| crystal | system | functional | remark | stable charge across the gap of amorphous In3GaZn2O8 [e] |
|---|---|---|---|---|
| an O vacancy near the interface of amorphous HfO2 on amorphous In3GaZn2O8 | 2.9 Å into the amorphous In3GaZn2O8 from interface 1, at a site bonded to 2 Ga + 2 In | DFT-r2SCAN | one site in one model; shallow levels aren't counted; includes a wider rearrangement of the stack; a lower structure may be missing | 2 |
| defect complex V_O + 2 F near the heterointerface of an amorphous Al2O3 film on amorphous In3GaZn2O8 | 5.2 Å into the a-Al2O3 from interface 1 | DFT-r2SCAN | one site in one model; shallow levels aren't counted | 0.00 |